Simulation summary

| Compound | Space group | Method | Hole conductivity effective mass (directional harmonic mean) [m0] |
|---|---|---|---|
| trigonal AlAsGa2P2 | P3m1 | LAK | 0.245 |